Simulation summary

Crystal; System; Method; Remark; Result
gas-phase reaction In(OEt)3 → In(OH)(OEt)2 + C2H4; -; ωB97M(2)//PBE0-D3(BJ); not checked against measurements; one-step enthalpy of the transition state relative to the reactants at 298 K 253.4 kJ/mol
gas-phase protolysis Si(CH3)3(N(CH3)2) + HCl → SiCl(CH3)2(N(CH3)2) + CH4; -; PW6B95-D3(BJ)//ωB97X-D3(BJ); the same calculation in ωB97M-V missed its lab check on activation energies; ΔH‡ (298 K, singlet path, vs. separated reactants) 116.0 kJ/mol
the gas-phase reaction Ni(CH2CHCH2)2 → Ni + CH2CHCH2CH2CHCH2; -; rev-vdW-DF2//PBE0-D3(BJ); "the same calculation in ωB97M-V missed its lab check on main-group barriers; the saddle lies below the separated products; the products need a change of spin"; Eyring activation enthalpy at 298 K (single step) 117.0 kJ/mol
gas-phase reaction GaH2(OEt) → GaH + EtOH; -; CCSD(T)//PBE0-D3(BJ); not checked against measurements; one-step enthalpy of the transition state relative to the reactants at 298 K 233.6 kJ/mol
the gas-phase reaction GeH3(hmds) → GeH2 + SiMe3(NHSiMe3); hmds: bis(trimethylsilyl)amido; CCSD(T)//PBE0-D3(BJ); not checked against measurements; one-step enthalpy of the transition state relative to the reactants at 298 K 223.8 kJ/mol
gas-phase reaction SiMe2Cl2 + NH3 → SiMeCl2(NH2) + CH4; -; PBE0-D3(BJ); "not checked against measurements; the barrier from the reactants' complex may be much higher"; "single-step enthalpy barrier at 298 K from separated reactants 186.8 kJ/mol; entropy of activation at 298 K and 1 bar (elementary step, from separated reactants) -141 J/(mol K)"
gas-phase abstraction from Al(CH3)2Cl by atomic hydrogen to form Al(CH2)(CH3)Cl and H2; -; ωB97M-V//ωB97X-D3(BJ); this method missed its lab check on activation energies; ΔH‡ (298 K, doublet path, vs. separated reactants) 32.1 kJ/mol
gas-phase ligand exchange between Ir(CH2CHCH2)(CO)3 and AlH3 to form IrH(CO)3 and AlH2(CH2CHCH2); -; PW6B95-D3(BJ)//ωB97X-D3(BJ); not checked against measurements; ΔH‡ (298 K, singlet path, vs. separated reactants) -5.1 kJ/mol
the gas-phase reaction GeH3F → GeH2 + HF; -; r2SCAN-D4//PBE0-D3(BJ); not checked against measurements; one-step enthalpy of the transition state relative to the reactants at 298 K 238.5 kJ/mol
the gas-phase reaction SeH(NHtBu) → Se + tBuNH2; -; CCSD(T)//PBE0-D3(BJ); "not checked against measurements; the products need a change of spin"; one-step enthalpy of the transition state relative to the reactants at 298 K 138.4 kJ/mol
gas-phase reaction Y(NEt2)3 → YH(NEt2)2 + EtN=CHMe; -; r2SCAN-D4//PBE0-D3(BJ); "not checked against measurements; the saddle lies below the separated products"; one-step enthalpy of the transition state relative to the reactants at 298 K 90.9 kJ/mol
gas-phase reaction WCp2H2 + HF → WCp2HF + H2; -; ωB97M-V//PBE0-D3(BJ); "not checked against measurements; the barrier from the reactants' complex may be much higher"; "single-step enthalpy barrier at 298 K from separated reactants 168.5 kJ/mol; Gibbs free energy of activation at 298 K and 1 bar (one step, relative to separated reactants) 206 kJ/mol; Gibbs free energy of activation at 500 K and 1 bar (one step, relative to separated reactants) 233 kJ/mol; Gibbs free energy of activation at 700 K and 1 bar (one step, relative to separated reactants) 259 kJ/mol"
gas-phase reaction SiH3Cl → SiHCl + H2; -; r2SCAN-D4//PBE0-D3(BJ); the same calculation in ωB97M-V missed its lab check; one-step enthalpy of the transition state relative to the reactants at 298 K 244.5 kJ/mol
gas-phase reaction Ru(EtCp)Me(CO)2 + NH3 → Ru(EtCp)(NH2)(CO)2 + CH4; -; r2SCAN-D4//PBE0-D3(BJ); "not checked against measurements; the barrier from the reactants' complex may be much higher"; single-step enthalpy barrier at 298 K from separated reactants 201.0 kJ/mol
the gas-phase reaction P(NEtMe)3 → PH(NEtMe)2 + MeN=CHMe; -; PBE0-D3(BJ); not checked against measurements; "one-step enthalpy of the transition state relative to the reactants at 298 K 253.1 kJ/mol; single-step entropy of activation, ΔS‡, at 298 K and 1 bar 1 J/(mol K)"
the gas-phase reaction Al(Me-amd)I2 → Al(CH3)I2 + CH3NCNCH3; Me-amd: N,N'-dimethylacetamidinate; RPBE//PBE0-D3(BJ); "the same calculation in ωB97M-V missed its lab check on main-group barriers; a bond opens before this saddle, over an unknown barrier"; Eyring activation enthalpy at 298 K (single step) 220.9 kJ/mol
gas-phase reaction TeH(CF3) → Te + CHF3; -; r2SCAN-D4//PBE0-D3(BJ); "not checked against measurements; the products need a change of spin"; one-step enthalpy of the transition state relative to the reactants at 298 K 199.0 kJ/mol
the gas-phase protolysis NbF5 + HCl → NbClF4 + HF; -; PW6B95-D3(BJ)//ωB97X-D3(BJ); the same calculation in ωB97M-V missed its lab check on activation energies; ΔH‡ (298 K, singlet path, vs. separated reactants) 28.4 kJ/mol
gas-phase reaction Al(CH3)3 + cyclo[NHSiH2NHSiH2] → Al(NHSiH2NHSiH2CH3)(CH3)2; "second reactant: a molecular model of a silazane ring of two Si; surface modeled: silicon nitride"; PBE0-D3(BJ)//ωB97X-D3(BJ); "not checked against measurements; a structure keeps a stray imaginary mode"; ΔH‡ (298 K, singlet path, vs. separated reactants) -41.5 kJ/mol
the gas-phase reaction WOCl4 + NH3 → WOCl3(NH2) + HCl; -; PBE0-D3(BJ); "not checked against measurements; the barrier from the reactants' complex may be much higher"; "single-step enthalpy barrier at 298 K from separated reactants 54.5 kJ/mol; entropy of activation at 298 K and 1 bar (elementary step, from separated reactants) -143 J/(mol K)"
gas-phase reaction Ru(C6H6) + Si(OH)4 → RuH(OSi(OH)3)(C6H6); "second reactant: a molecular model of a silanol, in a model with no Si-H; surface modeled: silica"; ωB97M-V//ωB97X-D3(BJ) (ωB97X-V for some structures); "not checked against measurements; another of the model's groups binds in the highest saddle, which may lie too low"; enthalpy of activation at 298 K (triplet pathway, from separated reactants) 29.9 kJ/mol
gas-phase reaction AlH2(iPr-amd) → AlH2(CH3) + CH3CH(CH3)NC(CH3)NCHCH3; iPr-amd: N,N'-diisopropylacetamidinate; ωB97M(2)//PBE0-D3(BJ); "the same calculation in ωB97M-V missed its lab check on main-group barriers; the saddle lies below the separated products; a bond opens before this saddle, over an unknown barrier"; Eyring activation enthalpy at 298 K (single step) 228.2 kJ/mol
gas-phase reaction BH2(NiPr2) → BH + HNiPr2; -; PBE0-D3(BJ); "not checked against measurements; the saddle lies below the separated products"; "one-step enthalpy of the transition state relative to the reactants at 298 K 431.1 kJ/mol; single-step entropy of activation, ΔS‡, at 298 K and 1 bar 3 J/(mol K)"
gas-phase proton-transfer reaction SiHCl3 + HCOOH → SiHCl2OCHO + HCl; -; CCSD(T)//ωB97X-D3(BJ); the same calculation in ωB97M-V missed its lab check on activation energies; ΔH‡ (298 K, singlet path, vs. separated reactants) 69.9 kJ/mol